DFT results

Task: estimate the r²SCAN result for an As dangling bond (backed by one As, one Ga and one In) near the interface of Al2O3 on As-terminated In0.5Ga0.5As(001) (1.4 Å into the In0.5Ga0.5As from interface 2, the lower As-terminated (001) face of In0.5Ga0.5As against Al2O3, total charge 0, reaction: among the atoms of As• + HF, a step that breaks As-H and forms As-H) (remark: one path at one site in one model; the products have a lower arrangement; not checked against measurements).
Answer: energy of the final state relative to the neutral dangling bond alone and HF in the gas -1.59 eV